Relaxed structures from a DFT study of interstitial Si near the interface of SiO2 on Si(001) (model 3)

They can include metastable forms and reference structures, such as a clean host or a free molecule. Learned potentials proposed many of the starting structures, and made any amorphous part.

A periodic cell (H6O69Si134, charge +1, net moment 1 μB), relaxed in r2SCAN:
209
Lattice="10.8886 0 0 0 10.8886 0 0.5359 0.1607 30.0152" pbc="T T T"
O 2.849 8.229 0.191
O 8.365 2.752 0.258
Si 1.328 1.306 0.71
Si 4.44 4.135 0.69
Si 1.713 7.129 0.651
Si 7.501 7.41 0.725
Si 9.209 9.131 0.681
Si 3.948 9.366 0.664
Si 7.279 1.634 0.804
Si 9.504 3.785 0.861
Si 2.853 5.431 1.89
Si 8.363 5.552 1.948
Si 5.622 8.23 1.922
Si 2.838 0.061 2.011
Si 0.117 8.239 1.98
Si 5.707 2.804 2.113
Si 8.338 10.861 2.062
Si 0.07 2.591 2.206
Si 4.248 1.407 3.348
Si 1.507 4.088 3.325
Si 4.258 6.795 3.262
Si 7.022 4.211 3.405
Si 9.734 6.816 3.372
Si 1.467 9.591 3.365
Si 6.877 9.585 3.383
Si 9.634 1.265 3.528
Si 2.869 8.168 4.64
Si 2.87 2.753 4.709
Si 0.173 5.44 4.729
Si 5.58 5.498 4.73
Si 8.293 8.184 4.688
Si 5.556 0.045 4.756
Si 8.303 2.754 4.763
Si 0.147 10.854 4.837
Si 1.508 1.389 6.091
Si 6.92 1.404 6.1
Si 4.222 4.115 6.068
Si 9.691 4.089 6.092
Si 1.527 6.822 6.051
Si 6.94 6.847 6.081
Si 4.189 9.532 6.052
Si 9.631 9.502 6.114
Si 5.559 2.753 7.446
Si 8.297 5.449 7.42
Si 2.86 5.464 7.44
Si 11.019 8.141 7.429
Si 5.556 8.197 7.435
Si 2.842 10.889 7.433
Si 8.279 10.905 7.448
Si 0.138 2.724 7.465
Si 4.192 1.381 8.771
Si 9.643 1.365 8.814
Si 1.5 4.09 8.794
Si 6.936 4.099 8.79
Si 4.208 6.829 8.805
Si 9.658 6.788 8.781
Si 1.466 9.526 8.778
Si 6.9 9.558 8.798
Si 11.004 5.42 10.144
Si 5.577 5.454 10.147
Si 8.269 8.152 10.104
Si 5.528 10.931 10.144
Si 2.854 2.726 10.156
Si 8.27 2.731 10.173
Si 2.815 8.18 10.159
Si 11.002 10.871 10.155
Si 1.487 1.352 11.49
Si 6.859 1.399 11.523
Si 4.222 4.095 11.506
Si 9.649 4.082 11.523
Si 1.465 6.771 11.497
Si 6.937 6.805 11.501
Si 9.606 9.494 11.467
Si 4.158 9.586 11.492
Si 11.02 2.694 12.84
Si 10.916 8.076 12.816
Si 5.537 8.203 12.771
Si 8.205 10.845 12.782
Si 5.535 2.776 12.948
Si 2.86 5.436 12.86
Si 8.285 5.438 12.894
Si 2.809 10.914 12.915
Si 9.572 1.31 14.072
Si 1.38 9.436 14.099
Si 1.514 4.038 14.199
Si 4.216 6.885 14.153
Si 6.861 9.507 14.178
Si 4.159 1.416 14.315
Si 6.936 4.14 14.316
Si 9.614 6.768 14.31
Si 10.825 10.714 15.39
Si 8.344 2.67 15.537
Si 2.763 8.173 15.483
Si 11.054 5.363 15.57
Si 5.673 5.72 15.576
Si 8.176 8.16 15.595
Si 5.561 10.905 15.553
Si 2.984 2.937 15.721
O 0.989 0.772 16.212
Si 10.097 3.605 16.788
Si 4.136 4.6 16.813
Si 3.969 9.696 16.758
Si 7.203 1.105 16.861
Si 1.735 6.557 16.854
Si 9.317 9.703 16.869
O 2.305 2.555 17.22
Si 6.772 7.1 17.152
Si 0.792 1.956 17.297
O 2.943 5.584 17.378
O 8.279 10.87 17.396
H 3.084 10.635 17.499
O 4.905 3.964 18.097
O 6.582 1.877 18.155
H 9.732 4.002 18.16
O 1.006 7.188 18.165
O 9.911 8.963 18.21
Si 5.229 8.552 18.277
O 0.333 1.259 18.685
O 7.48 4.315 18.681
Si 6.198 3.31 18.793
O 9.466 6.383 18.804
Si 7.896 5.897 18.862
Si 10.527 7.622 18.894
O 5.921 9.714 19.233
O 4.292 7.645 19.285
Si 10.848 1.144 20.247
O 5.748 3.031 20.311
O 7.512 6.172 20.412
O 10.942 8.03 20.409
O 9.234 0.99 20.499
Si 5.546 10.265 20.72
O 4.592 0.683 20.762
O 0.587 10.639 20.821
Si 4.238 7.588 20.902
O 0.537 2.464 20.96
O 3.155 2.881 20.986
Si 4.628 2.254 21.187
O 5.154 6.358 21.395
O 2.764 7.21 21.449
Si 10.835 9.279 21.423
O 6.928 10.717 21.425
O 4.785 9.023 21.464
Si 8.49 10.984 21.639
Si 1.745 3.208 21.737
O 1.488 4.832 21.722
O 9.221 9.511 21.685
Si 6.652 5.958 21.754
O 6.802 4.51 22.454
Si 2.27 6.04 22.468
O 5.123 2.457 22.723
O 7.247 7.059 22.808
Si 8.874 7.237 22.875
O 0.573 9.025 22.876
O 8.743 0.809 23.054
O 1.719 2.598 23.228
O 3.545 5.347 23.184
Si 6.14 3.45 23.503
O 1.444 6.747 23.674
H 2.154 3.073 23.943
Si 1.004 8.216 24.206
O 7.24 2.561 24.276
Si 8.116 1.22 24.478
O 5.373 4.297 24.648
Si 3.998 5.136 24.71
O 2.096 9.092 24.995
O 7.225 10.854 25.014
Si 9.148 7.581 25.196
O 2.812 4.228 25.346
O 10.712 8.005 25.294
O 4.187 6.555 25.442
O 9.344 1.547 25.469
O 8.927 6.035 25.714
O 5.69 8.751 25.752
O 0.801 2.722 26.124
O 8.289 8.64 26.073
Si 7.014 9.64 26.071
H 3.269 10.892 26.289
Si 4.705 7.68 26.486
Si 2.495 9.663 26.472
Si 10.205 2.276 26.616
Si 2.036 3.628 26.626
O 9.453 3.665 27.017
Si 9.033 5.23 27.122
O 3.448 8.492 27.108
O 3.07 2.696 27.439
O 1.206 10.003 27.416
O 5.227 4.244 27.464
O 1.572 4.874 27.529
O 6.901 10.288 27.54
O 5.349 1.535 27.745
O 5.507 6.893 27.657
O 10.4 1.183 27.806
O 7.611 5.283 27.862
O 10.139 6.066 27.979
Si 4.541 2.894 28.06
Si 6.051 5.464 28.171
Si 11.14 10.781 28.478
Si 6.101 0.348 28.555
Si 0.627 5.543 28.647
O 10.059 9.747 29.128
O 1.465 6.733 29.337
H 7.73 7.321 29.314
O 5.04 10.317 29.359
O 7.165 1.052 29.532
O 4.454 3.141 29.658
O 11.079 4.402 29.7
O 1.099 0.381 29.765
H 2.409 2.492 29.84
O 5.826 5.365 29.78

A periodic cell (H6O69Si134, charge +2), relaxed in r2SCAN:
209
Lattice="10.8886 0 0 0 10.8886 0 0.5359 0.1607 30.0152" pbc="T T T"
O 2.811 8.204 0.137
O 8.33 2.704 0.23
Si 4.402 4.13 0.608
Si 1.658 7.11 0.588
Si 3.93 9.325 0.614
Si 1.291 1.289 0.705
Si 7.254 1.563 0.745
Si 9.136 9.098 0.73
Si 9.44 3.778 0.815
Si 7.45 7.376 0.751
Si 2.823 5.422 1.844
Si 5.579 8.214 1.932
Si 2.832 0.041 1.97
Si 5.677 2.779 2.034
Si 8.324 5.521 1.961
Si 0.089 8.213 1.963
Si 8.302 10.847 2.088
Si 0.057 2.628 2.167
Si 4.234 1.395 3.314
Si 1.494 4.096 3.313
Si 4.223 6.772 3.25
Si 1.457 9.571 3.335
Si 6.984 4.164 3.382
Si 9.717 6.793 3.367
Si 6.843 9.57 3.398
Si 9.634 1.275 3.499
Si 2.854 8.159 4.639
Si 2.861 2.744 4.691
Si 0.166 5.439 4.736
Si 5.561 5.475 4.718
Si 8.282 8.171 4.691
Si 5.535 0.049 4.761
Si 8.294 2.742 4.757
Si 0.145 10.851 4.813
Si 1.506 1.379 6.082
Si 6.919 1.394 6.105
Si 4.214 4.1 6.069
Si 9.684 4.08 6.092
Si 1.522 6.818 6.063
Si 6.932 6.825 6.076
Si 4.179 9.524 6.056
Si 9.633 9.499 6.105
Si 8.301 5.444 7.432
Si 0.134 8.148 7.442
Si 5.56 8.188 7.439
Si 2.841 10.887 7.445
Si 0.141 2.718 7.468
Si 5.566 2.752 7.459
Si 2.865 5.46 7.452
Si 8.287 10.901 7.457
Si 4.201 1.377 8.783
Si 9.655 1.362 8.83
Si 1.509 4.082 8.805
Si 6.947 4.096 8.812
Si 4.222 6.822 8.822
Si 9.669 6.786 8.794
Si 1.475 9.527 8.802
Si 6.912 9.55 8.808
Si 8.287 8.152 10.127
Si 2.872 2.728 10.179
Si 8.291 2.732 10.2
Si 11.027 5.423 10.163
Si 5.597 5.456 10.182
Si 2.841 8.185 10.184
Si 5.545 10.931 10.161
Si 11.018 10.877 10.187
Si 1.516 1.354 11.524
Si 6.877 1.397 11.549
Si 4.246 4.089 11.542
Si 1.501 6.769 11.521
Si 6.964 6.813 11.539
Si 9.624 9.493 11.498
Si 4.189 9.588 11.528
Si 9.679 4.086 11.552
Si 10.957 8.082 12.839
Si 5.579 8.221 12.823
Si 8.216 10.842 12.818
Si 11.059 2.706 12.877
Si 2.905 5.448 12.903
Si 8.324 5.451 12.931
Si 5.564 2.772 12.994
Si 2.848 10.924 12.959
Si 9.597 1.309 14.082
Si 1.426 9.432 14.134
Si 1.564 4.052 14.244
Si 4.277 6.892 14.211
Si 9.666 6.784 14.344
Si 6.889 9.522 14.261
Si 4.2 1.413 14.387
Si 6.974 4.152 14.351
Si 10.883 10.745 15.4
Si 2.807 8.172 15.531
Si 8.385 2.676 15.552
Si 11.105 5.386 15.613
Si 5.757 5.747 15.651
Si 8.27 8.196 15.652
Si 5.59 10.91 15.677
Si 3.048 2.969 15.778
O 1.076 0.875 16.1
Si 10.119 3.638 16.808
Si 7.271 1.147 16.936
Si 4.215 4.628 16.882
Si 1.792 6.561 16.912
Si 3.998 9.646 16.881
Si 9.406 9.754 16.933
Si 0.829 1.992 17.247
O 2.344 2.591 17.273
Si 6.919 7.109 17.251
O 3.023 5.617 17.455
O 8.336 10.895 17.467
H 3.114 10.557 17.662
O 5.015 4.015 18.169
H 9.727 4.005 18.182
O 1.08 7.21 18.23
O 6.735 1.97 18.252
Si 5.372 8.514 18.338
O 9.984 8.992 18.274
O 11.204 1.173 18.553
Si 6.311 3.395 18.889
O 7.562 4.435 18.925
O 9.559 6.422 18.965
Si 10.614 7.664 18.97
Si 7.985 6.006 19.123
O 5.981 9.747 19.296
O 4.724 7.539 19.526
Si 10.914 1.175 20.131
O 5.847 3.107 20.402
O 9.32 1.082 20.491
O 11.031 8.082 20.484
O 0.641 2.537 20.712
O 7.688 6.324 20.712
Si 5.7 10.436 20.699
O 4.681 0.773 20.806
O 0.716 10.724 20.759
O 3.24 2.923 21.007
Si 4.503 7.543 21.099
Si 4.715 2.358 21.252
Si 10.96 9.391 21.424
O 7.056 10.775 21.447
O 1.545 4.894 21.452
O 2.986 7.198 21.468
Si 1.763 3.275 21.592
O 4.806 9.208 21.622
Si 8.629 0.206 21.669
O 9.395 9.675 21.754
O 5.52 6.713 21.994
Si 7.024 6.102 22.171
Si 2.289 6.005 22.349
O 6.967 4.55 22.633
O 5.202 2.517 22.787
O 0.881 9.127 22.801
O 8.743 0.995 23.058
O 1.568 2.72 23.093
O 3.489 5.228 23.101
Si 4.104 9.697 23.218
O 7.701 6.97 23.356
O 1.339 6.65 23.47
Si 6.202 3.499 23.617
H 1.981 3.164 23.843
Si 0.675 8.031 23.984
O 10.011 7.758 24.219
Si 8.093 1.215 24.515
O 7.206 2.567 24.464
O 5.338 4.367 24.673
Si 3.911 5.106 24.653
Si 8.588 7.211 24.696
O 7.177 10.793 24.884
O 2.73 4.198 25.293
O 4.021 6.575 25.307
O 1.341 8.572 25.332
O 9.311 1.412 25.549
O 8.736 5.808 25.497
O 5.433 8.824 25.604
O 7.954 8.358 25.661
H 2.792 10.582 25.808
Si 6.888 9.551 25.899
O 0.755 2.678 26.151
Si 4.549 7.66 26.389
Si 2.137 9.431 26.451
Si 2.03 3.559 26.609
Si 10.158 2.23 26.655
O 9.357 3.607 26.977
Si 8.978 5.187 26.98
O 3.289 8.433 27.045
O 3.127 2.61 27.313
O 5.281 4.171 27.397
O 6.881 10.16 27.396
O 5.439 6.855 27.477
O 1.637 4.78 27.577
O 1.117 9.974 27.573
O 5.388 1.46 27.719
O 10.193 6.033 27.669
O 7.609 5.363 27.811
O 10.36 1.195 27.89
Si 4.573 2.829 27.996
Si 6.027 5.456 28.076
Si 6.143 0.235 28.478
Si 0.583 5.533 28.543
Si 11.023 10.77 28.589
O 9.912 9.734 29.167
O 1.383 6.735 29.269
H 7.701 7.301 29.333
O 5.083 10.207 29.29
O 7.229 0.913 29.456
O 4.415 3.124 29.581
O 10.908 4.456 29.597
H 2.347 2.367 29.703
O 5.75 5.382 29.678
O 0.94 0.33 29.911

A periodic cell (H6O69Si134, charge +2), relaxed in r2SCAN:
209
Lattice="10.8886 0 0 0 10.8886 0 0.5359 0.1607 30.0152" pbc="T T T"
O 2.808 8.191 0.142
O 8.319 2.696 0.244
Si 4.402 4.097 0.626
Si 1.654 7.099 0.597
Si 3.933 9.307 0.619
Si 1.29 1.278 0.704
Si 9.134 9.082 0.749
Si 7.254 1.552 0.775
Si 9.427 3.774 0.828
Si 7.446 7.366 0.77
Si 2.821 5.407 1.842
Si 5.576 8.204 1.945
Si 2.834 0.031 1.965
Si 8.317 5.512 1.977
Si 0.089 8.199 1.974
Si 5.672 2.759 2.056
Si 8.306 10.835 2.102
Si 0.056 2.622 2.162
Si 4.227 1.378 3.327
Si 1.492 4.087 3.316
Si 4.218 6.759 3.257
Si 1.457 9.564 3.338
Si 6.977 4.156 3.396
Si 9.713 6.783 3.379
Si 6.84 9.561 3.408
Si 9.638 1.27 3.505
Si 2.851 8.15 4.639
Si 2.856 2.735 4.694
Si 0.164 5.428 4.741
Si 5.554 5.467 4.725
Si 8.279 8.162 4.696
Si 5.532 0.036 4.77
Si 8.293 2.733 4.761
Si 0.146 10.845 4.815
Si 1.503 1.372 6.088
Si 6.915 1.388 6.109
Si 4.207 4.092 6.074
Si 9.681 4.072 6.098
Si 1.518 6.813 6.066
Si 6.928 6.819 6.081
Si 4.173 9.514 6.062
Si 9.63 9.495 6.107
Si 8.296 5.439 7.433
Si 11.018 8.144 7.442
Si 5.557 8.181 7.441
Si 2.837 10.882 7.445
Si 0.138 2.711 7.469
Si 5.561 2.746 7.46
Si 2.86 5.454 7.453
Si 8.284 10.895 7.458
Si 4.196 1.372 8.785
Si 9.65 1.357 8.83
Si 1.503 4.077 8.807
Si 6.941 4.093 8.812
Si 4.218 6.816 8.823
Si 9.662 6.784 8.795
Si 1.469 9.524 8.802
Si 6.907 9.545 8.809
Si 8.281 8.149 10.126
Si 2.866 2.724 10.178
Si 8.287 2.73 10.195
Si 11.021 5.42 10.159
Si 5.592 5.452 10.181
Si 2.837 8.183 10.177
Si 5.542 10.928 10.159
Si 11.012 10.875 10.186
Si 1.508 1.354 11.527
Si 6.874 1.396 11.543
Si 4.241 4.085 11.541
Si 9.67 4.086 11.548
Si 1.497 6.768 11.511
Si 6.956 6.811 11.539
Si 9.617 9.492 11.496
Si 4.183 9.586 11.524
Si 10.955 8.079 12.826
Si 5.569 8.219 12.82
Si 8.209 10.844 12.813
Si 11.048 2.711 12.876
Si 2.899 5.449 12.893
Si 8.317 5.449 12.928
Si 5.563 2.769 12.988
Si 2.844 10.922 12.954
Si 9.583 1.316 14.082
Si 1.42 9.427 14.123
Si 1.555 4.063 14.236
Si 4.263 6.892 14.209
Si 9.667 6.785 14.332
Si 6.876 9.527 14.252
Si 4.2 1.409 14.38
Si 6.964 4.154 14.351
Si 10.883 10.75 15.38
Si 2.792 8.169 15.53
Si 8.364 2.674 15.559
Si 11.099 5.394 15.617
Si 5.749 5.753 15.647
Si 8.273 8.204 15.625
Si 3.054 2.983 15.747
Si 5.572 10.897 15.683
O 1.089 0.866 16.082
Si 10.118 3.631 16.793
Si 7.25 1.137 16.941
Si 4.205 4.636 16.876
Si 1.784 6.567 16.925
Si 3.985 9.623 16.891
Si 9.4 9.767 16.902
Si 0.846 2.001 17.207
O 2.356 2.6 17.246
Si 6.914 7.136 17.217
O 3.011 5.617 17.463
O 8.343 10.906 17.462
H 3.1 10.542 17.663
O 4.988 3.986 18.156
H 9.771 3.981 18.187
O 6.714 1.947 18.268
O 1.083 7.222 18.26
O 9.976 9.003 18.25
Si 5.395 8.533 18.353
O 0.355 1.193 18.536
O 7.564 4.417 18.816
Si 6.3 3.391 18.863
O 9.55 6.427 18.945
Si 10.592 7.675 18.944
Si 7.977 5.981 19.04
O 5.991 9.846 19.199
O 4.863 7.516 19.56
Si 10.959 1.278 20.101
O 5.887 3.19 20.412
O 9.355 1.256 20.462
O 10.917 8.126 20.489
Si 5.621 10.473 20.635
O 4.654 0.863 20.703
O 0.719 2.624 20.661
O 7.705 6.186 20.676
O 0.628 10.787 20.774
O 3.291 3.039 21.051
Si 4.612 7.714 21.141
Si 4.744 2.399 21.23
O 7.032 10.994 21.284
O 1.601 5.012 21.414
Si 10.912 9.442 21.401
O 3.097 7.295 21.498
O 4.925 9.277 21.511
Si 8.565 0.445 21.586
Si 1.801 3.392 21.578
O 9.259 9.77 21.704
Si 7.024 6.015 22.115
O 5.604 6.78 22.058
Si 2.373 6.103 22.322
Si 7.681 8.769 22.46
O 5.257 2.497 22.771
O 7 4.553 22.755
O 0.708 9.196 22.819
O 8.696 1.073 23.041
O 1.504 2.859 23.068
O 3.514 5.274 23.114
O 7.949 6.991 23.221
O 1.394 6.747 23.43
Si 6.181 3.465 23.679
H 1.917 3.269 23.837
Si 0.736 8.095 24.003
O 10.095 7.745 24.368
Si 8.098 1.218 24.548
O 7.184 2.549 24.548
O 5.293 4.327 24.706
Si 3.894 5.124 24.672
Si 8.679 7.166 24.783
O 7.238 10.768 24.922
O 2.689 4.237 25.297
O 4.045 6.576 25.343
O 1.465 8.692 25.278
O 9.366 1.405 25.514
O 8.714 5.728 25.483
O 7.936 8.301 25.647
O 5.451 8.811 25.709
Si 6.889 9.533 25.938
H 2.91 10.645 25.971
O 0.771 2.674 26.183
Si 4.56 7.649 26.447
Si 2.207 9.471 26.497
Si 2.051 3.555 26.625
Si 10.18 2.198 26.666
O 9.342 3.555 26.988
Si 8.988 5.132 26.998
O 3.284 8.398 27.099
O 3.175 2.604 27.276
O 5.342 4.134 27.416
O 6.952 10.153 27.426
O 5.439 6.818 27.528
O 1.676 4.749 27.633
O 10.231 5.994 27.604
O 1.108 9.942 27.58
O 5.409 1.425 27.728
O 7.636 5.366 27.828
O 10.354 1.154 27.888
Si 4.605 2.802 28.001
Si 6.05 5.428 28.112
Si 6.166 0.208 28.5
Si 0.591 5.519 28.549
Si 11.022 10.737 28.602
O 9.91 9.706 29.179
O 1.365 6.733 29.277
H 7.7 7.297 29.348
O 5.101 10.166 29.284
O 7.231 0.897 29.487
O 4.416 3.102 29.581
O 10.86 4.462 29.586
H 2.338 2.344 29.685
O 5.784 5.338 29.71
O 0.936 0.312 29.918

A periodic cell (H6O69Si134), relaxed in r2SCAN:
209
Lattice="10.8886 0 0 0 10.8886 0 0.5359 0.1607 30.0152" pbc="T T T"
O 2.861 8.215 0.2
O 8.378 2.744 0.266
Si 1.326 1.291 0.713
Si 4.402 4.124 0.711
Si 1.719 7.126 0.679
Si 7.503 7.409 0.745
Si 9.207 9.129 0.704
Si 3.958 9.354 0.678
Si 7.284 1.635 0.819
Si 9.518 3.771 0.882
Si 2.835 5.421 1.915
Si 8.374 5.545 1.95
Si 5.623 8.222 1.938
Si 2.843 0.054 2.01
Si 0.121 8.239 1.988
Si 5.707 2.807 2.11
Si 8.334 10.86 2.073
Si 0.072 2.572 2.221
Si 1.498 4.078 3.348
Si 4.258 6.786 3.277
Si 4.249 1.407 3.351
Si 7.026 4.21 3.41
Si 9.737 6.814 3.381
Si 1.471 9.59 3.377
Si 6.876 9.582 3.397
Si 9.634 1.253 3.547
Si 2.872 8.165 4.641
Si 2.875 2.749 4.713
Si 0.168 5.438 4.738
Si 5.586 5.494 4.734
Si 8.296 8.183 4.69
Si 5.555 0.047 4.758
Si 8.305 2.751 4.761
Si 0.153 10.85 4.845
Si 1.513 1.388 6.1
Si 6.923 1.405 6.104
Si 4.227 4.112 6.076
Si 9.688 4.086 6.1
Si 1.53 6.821 6.057
Si 6.944 6.847 6.087
Si 4.189 9.532 6.056
Si 9.636 9.498 6.121
Si 5.565 2.753 7.446
Si 2.866 5.466 7.437
Si 8.299 5.45 7.42
Si 0.134 8.141 7.43
Si 5.56 8.2 7.43
Si 2.847 10.889 7.433
Si 8.285 10.907 7.444
Si 0.143 2.726 7.462
Si 4.199 1.381 8.772
Si 9.648 1.368 8.814
Si 1.505 4.092 8.794
Si 6.94 4.101 8.793
Si 4.214 6.834 8.804
Si 9.664 6.787 8.783
Si 1.472 9.527 8.78
Si 6.905 9.562 8.796
Si 2.862 2.731 10.147
Si 11.011 5.423 10.14
Si 5.583 5.462 10.14
Si 8.275 8.156 10.094
Si 5.537 10.935 10.139
Si 11.01 10.876 10.149
Si 8.279 2.736 10.167
Si 2.823 8.183 10.155
Si 1.498 1.359 11.485
Si 6.868 1.404 11.518
Si 4.228 4.105 11.497
Si 9.659 4.086 11.523
Si 1.472 6.775 11.495
Si 6.946 6.811 11.497
Si 9.613 9.496 11.456
Si 4.168 9.589 11.49
Si 11.036 2.704 12.833
Si 10.918 8.079 12.805
Si 5.55 8.208 12.765
Si 8.218 10.851 12.767
Si 5.546 2.793 12.931
Si 2.869 5.441 12.855
Si 8.296 5.447 12.889
Si 2.819 10.921 12.906
Si 9.589 1.313 14.055
Si 4.231 6.886 14.148
Si 1.383 9.44 14.083
Si 1.523 4.05 14.203
Si 6.879 9.514 14.165
Si 4.171 1.437 14.295
Si 6.946 4.151 14.311
Si 9.622 6.775 14.312
Si 10.836 10.722 15.378
Si 8.366 2.678 15.511
Si 2.767 8.177 15.457
Si 5.585 10.934 15.517
Si 11.063 5.375 15.58
Si 5.689 5.729 15.581
Si 8.185 8.169 15.596
Si 2.999 2.947 15.716
O 1.002 0.781 16.197
Si 3.969 9.736 16.683
Si 7.227 1.123 16.838
Si 10.107 3.605 16.786
Si 4.15 4.607 16.816
Si 1.751 6.574 16.858
Si 9.332 9.713 16.862
O 2.32 2.558 17.213
Si 6.778 7.12 17.16
Si 0.807 1.957 17.291
O 2.952 5.589 17.374
H 3.093 10.668 17.441
O 8.294 10.884 17.386
O 6.616 1.921 18.117
O 4.912 3.978 18.108
H 9.711 3.975 18.157
O 1.038 7.218 18.173
Si 5.21 8.597 18.199
O 9.936 8.979 18.202
O 0.362 1.251 18.678
O 7.479 4.365 18.71
O 9.495 6.378 18.709
Si 6.22 3.335 18.79
Si 7.92 5.94 18.89
Si 10.535 7.623 18.878
O 4.219 7.718 19.175
O 5.886 9.771 19.154
Si 10.866 1.14 20.241
O 5.794 2.997 20.298
O 10.875 7.977 20.425
O 9.25 1.086 20.492
O 7.667 6.247 20.461
Si 5.525 10.299 20.652
O 4.531 0.686 20.762
Si 4.256 7.57 20.785
O 0.548 10.606 20.807
O 0.6 2.44 20.953
O 3.202 2.919 20.967
O 5.196 6.311 21.145
Si 4.657 2.26 21.178
O 6.897 10.858 21.291
O 2.799 7.209 21.388
O 4.83 8.997 21.374
Si 10.728 9.262 21.395
O 9.126 9.551 21.51
Si 8.461 0.148 21.571
Si 1.792 3.212 21.72
O 1.527 4.832 21.688
Si 6.694 6.106 21.769
Si 2.308 6.05 22.414
O 6.813 4.62 22.472
O 5.172 2.486 22.702
O 11.295 8.998 22.873
O 8.709 0.769 23.034
Si 7.225 8.055 23.057
O 1.781 2.615 23.217
O 3.594 5.392 23.153
Si 6.181 3.503 23.473
O 1.444 6.745 23.59
O 8.56 7.344 23.73
H 2.174 3.12 23.935
O 7.287 2.604 24.235
Si 0.903 8.161 24.155
Si 8.133 1.245 24.459
O 5.375 4.285 24.646
Si 4.021 5.151 24.686
O 1.971 9.039 24.984
O 7.248 10.926 25.096
O 10.637 7.827 25.232
O 2.807 4.284 25.335
Si 9.081 7.444 25.251
O 9.392 1.588 25.414
O 4.252 6.574 25.402
O 8.834 5.958 25.845
O 5.686 8.789 25.799
O 0.809 2.756 26.128
O 8.285 8.61 26.053
Si 7.043 9.653 26.082
H 3.203 10.833 26.227
Si 2.435 9.603 26.44
Si 4.716 7.68 26.491
Si 10.222 2.267 26.611
Si 2.054 3.652 26.619
O 9.447 3.614 27.098
O 3.414 8.447 27.072
Si 9.014 5.17 27.239
O 3.095 2.702 27.401
O 1.182 9.939 27.428
O 5.248 4.232 27.477
O 1.598 4.88 27.552
O 5.531 6.879 27.645
O 6.941 10.267 27.573
O 10.415 1.141 27.768
O 5.353 1.512 27.758
O 7.614 5.223 28.02
O 10.143 6.025 28.043
Si 4.554 2.88 28.062
Si 6.04 5.454 28.215
Si 11.135 10.752 28.481
Si 6.12 0.331 28.569
Si 0.65 5.522 28.685
O 10.044 9.74 29.145
H 7.725 7.336 29.333
O 1.475 6.725 29.362
O 5.057 10.295 29.366
O 7.169 1.054 29.544
O 4.444 3.132 29.657
O 11.123 4.369 29.733
O 1.101 0.371 29.754
H 2.401 2.477 29.839
O 5.741 5.397 29.809
